Computed values

B on Si's site with added H near the interface of pseudomorphic Si0.75Ge0.25 on Si(001), 7.5 Å into the Si from interface 1 | HSE06 (remark: one site in one model) | total spin moment in charge state 0: 0.00 μB
SiO₂/Si(110) interface, Si atom (bonded to 4 O at 1.59 to 1.63 Å; bonded to the added O; 4.3 Å into the amorphous SiO2 from the interface) at a Si dangling bond (backed by three O) with added OH (charge 0; 4.5 Å into the amorphous SiO2 from the interface) in a stack | r2SCAN ΔSCF on HSE06 geometries (remark: atoms' shifts narrowly missed their lab check; one small model of the interface; the frozen core made Si's shifts 12% too large in test molecules) | Si 2p binding energy shift with respect to the same atom without the defect: 0.26 eV
reaction SiH(CH3)3* → SiH(CH3)2* + CH3* on Ir(111) precovered with 2.5 Me-amd per nm², 1.61 nm² cell, Me-amd: N,N'-dimethylacetamidinate | rev-vdW-DF2 (remark: this method missed its lab check on clean surfaces' barriers; the clean surface's value is doubtful; the clean surface's cell may differ in width) | ΔEa,app (covered − clean), with gas-phase reference states: 0.80 eV
amorphous ternary oxide containing gallium and zinc in a mole ratio of 5 to 1, Ga atom (bonded to 4 O; 2.85 Å from the defect) at an O vacancy (charge +2; the missing O was bonded to 2 Ga and 1 Zn; nearest metals Zn at 2.1 Å, Ga at 2.4 Å, Ga at 2.6 Å, Ga at 2.9 Å and Ga at 3.2 Å) | r2SCAN (remark: not checked against measurements; a learned potential made the glass; without the cell's charged background, about 0.2 eV higher per unit of positive charge; with the core hole its sign may differ) | Ga 1s binding energy shift in the initial-state approximation, relative to the Ga mean in the pristine film: -0.01 eV | initial-state Ga 1s core-level binding energy shift relative to the same atom in the defect-free structure: 0.12 eV
gaseous IF2, name: iodine difluoride | binary-encounter-Bethe (BEB) theory on G0W0 levels//ωB97X-D3(BJ) (remark: not checked against measurements) | kiz (Maxwellian, Te = 2 eV): 8.2e-17 m³/s | kiz (Maxwellian, Te = 3 eV): 8.4e-16 m³/s | kiz (Maxwellian, Te = 5 eV): 6.6e-15 m³/s | kiz (Maxwellian, Te = 10 eV): 3.9e-14 m³/s
Al₂O₃ on In₃GaZn₂O₈ (both amorphous), O atom (bonded to 3 Al at 1.76 to 1.91 Å; 2.7 Å from the defect's centre; 4.2 Å into the amorphous Al2O3 from the interface) at an O vacancy with added F (charge +1; 1.8 Å into the amorphous Al2O3 from the interface) in a stack | r2SCAN ΔSCF on HSE06 geometries (remark: atoms' shifts narrowly missed their lab check; one small model of the interface; includes a wider rearrangement of the stack) | O 1s XPS peak shift toward higher binding energy from the average position inside the amorphous Al₂O₃ before the defect is introduced: 0.67 eV
isolated Na adatom on the bare TaC(100) surface | transition-state theory on r2SCAN+rVV10 (remark: this method missed its lab check on barriers; the program warned about an electronic state) | k_hop per path along the easiest direction (T = 25 °C): 1.2e+10 s⁻¹ | k_hop per path along the easiest direction (T = 100 °C): 3e+10 s⁻¹
HfZrO4 (space group Pc), La on Zr's site next to Sr on Hf's site, an ordered alloy, in its lowest form at each charge | DD-r2SCAN (remark: not checked against measurements) | relaxation volume in charge state 0: 28.1 Å3
interstitial H near the interface of Al2O3 on cation-terminated In0.5Ga0.5As(001), 0.6 Å into the amorphous Al2O3 from interface 1, the upper cation-terminated (001) face of In0.5Ga0.5As against Al2O3, bonded to 1 O at charge +1, bonded to 1 O at charge -1 | r2SCAN (remark: one site in one model; one charge is only metastable; includes a wider rearrangement of the stack; the H stays a proton, with its electrons on the stack's own atoms; the same calculation in HSE06 missed its lab check) | (+1/-1) charge transition level above the VBM of In₀.₅Ga₀.₅As: 0.94 eV
adsorbate-free Mo (110) facet, C atom (in C2H6N; bonded to 3 H and N; one of 4 alike) of the adsorbed product of the step Ti(NMe2)3* → Ti(NMe2)2* + NMe2* (earlier: Ti(NMe2)4 dissociates at its bond to NMe2), coverage = 0.89/nm2 | RPBE ΔSCF on r2SCAN+rVV10 geometries (remark: its lab check passed, but had no case like this; the product may have lower forms) | C 1s binding energy (referenced to the Fermi level, calibrated to one measured line): 285.45 eV
antipolar orthorhombic Pbca ZrO₂ with a gallium cation fraction of 6.25% and a compensating oxygen-vacancy concentration of 1.56% of O sites, Zr₃₀Ga₂O₆₃ SQS supercell, one configuration, matched to the polar phase's (111) plane at -1% biaxial strain, own lowest-energy orientation | HSE06 on r2SCAN+rVV10 geometries (remark: not checked against measurements; the polar phase is strongly distorted) | highest occupied state relative to that of the polar Pca2_1 film (anion alignment): 0.02 eV | anion-aligned conduction band edge, with the polar Pca21 film's conduction band edge as zero: -0.11 eV
monoclinic HfO₂, substitutional W on the Hf site next to substitutional Si on the Hf site, charge -1, spin 1/2, about C1 symmetry, nucleus: O with 1 Si at 1.70 Å and 2 Hf at 2.13 Å, 5.72 Å from the atom with the most spin | DD-PBE0 on HSE06 geometries (remark: may be spin-contaminated) | ¹⁷O hyperfine coupling (Axx + Ayy + Azz)/3: 31.8 MHz | A_dip(¹⁷O) (A∥ = A_iso + 2A_dip): 7.74 MHz | quadrupolar coupling constant χ of oxygen-17: 2.61 MHz | Voronoi spin population of the atom: -0.046 electrons
Si(100)-p(2×2) + 13.5 S/nm², adsorbed on the bare buckled-dimer surface, reaction S(g) → S(surface), cell area 1.18 nm² | RPBE//r2SCAN+rVV10 (remark: r2SCAN+rVV10 missed its lab check on metals; a rebuilt layer, which a real surface needn't reach) | mean ΔE_rxn from zero up to this coverage: -4.13 eV
aqueous HCl + Si(OH)₃(OSc(OH)₂(H₂O)) reaction that gives Si(OH)₄ + ScCl(OH)₂(H₂O), 1 M in pure H2O, no dissociation, no explicit solvent waters | LC-ωPBE-D3(BJ)/SMD//B3LYP-D4 (remark: checked against only a few measurements) | Gibbs free energy of reaction at 25 °C: -49.2 kJ/mol
Ga₂O₃ (space group C2/m), isostructural with β-Ga2O3, b < c < a setting, β = 104°, uniaxial deformation normal to (010) without Poisson relaxation | r2SCAN (remark: past the first instability in r2SCAN) | lowest phonon frequency at 9% tensile strain (small-supercell wavevectors, translational modes excluded, negative if imaginary): 1.86 THz | lowest phonon frequency at 12% tensile strain (small-supercell wavevectors, translational modes excluded, negative if imaginary): -1.33 THz | lowest phonon frequency at 18% tensile strain (small-supercell wavevectors, translational modes excluded, negative if imaginary): -2.58 THz
SiHI₂ adsorbed on Ni-terminated δ-Ni₂Si(100) (axes b < a < c) precovered with 5.7 I per nm², A = 1.05 nm² | RPBE//rev-vdW-DF2 (remark: the same calculation in rev-vdW-DF2 missed its lab check on clean surfaces) | formation energy relative to HI(g), SiH₄(g) and H₂(g): -0.62 eV